DFT results

When Sc$_{2}$O$_{3}$ (R$\bar{3}$c) is calculated with HSE, the theoretical band gap is 6.03 eV. Experiment gives Sc2O3 (Ia-3) a band gap of 5.9 eV (single crystal).

When RbSb (P2$_{1}$/c) is calculated with r²SCAN+rVV10, the theoretical band gap is 0.89 eV. In the lab, RbSb (P212121) shows a band gap of 0.88 eV.